Compound  Symmetry  Case  Method  Remark  Result
KLiTa2O6  Pmm2  -0.8% uniaxial strain along [010]  PBE  -  volume 12.9 Å³/atom
trigonal Pb2GeS3  No. 164  -  TASK  doubtful  average electron effective mass 0.18 mₑ
monoclinic ordered NiGe0.375Si0.625  No. 6  -2.25% biaxial strain in the (001) plane, other dimensions held  PET-OMat-S (machine-learned potential)  -  strain energy 15.39 meV/atom; mean biaxial stress (tension positive) -9.152 GPa
orthorhombic Nb3Mn2Al13  No. 65  -  PBE  -  volume 15.4 Å³/atom
orthorhombic In2Ga2SeTe3  No. 42  -  LDA  -  volume 27.2 Å³/atom
ZrFe6Ge6  P6/mmm  spins alternating (0001) planes  PBEsol  -  total magnetic moment per atom 0.00 μB per atom
trigonal ordered Sn0.25Si0.75O2  No. 143  at 1.5 GPa  rigid-ion Morse (force field)  -  volume 18.1 Å³/atom
monoclinic scandium orthoaluminate  No. 12  -1.6% biaxial strain in the (001) plane  rigid-ion Morse (force field)  -  strain energy 6.099 meV/atom; mean biaxial stress (tension positive) -5.591 GPa